Q: What does PET-OMAD-S (machine-learned potential) give for La2YInN in P4/mmm (remark: doubtful: the cell and its end members may not have kept one structure)?
A: The excess enthalpy over a mechanical mixture of Pm-3m La3InN and Pm-3m Y3InN is 47.57 meV/atom.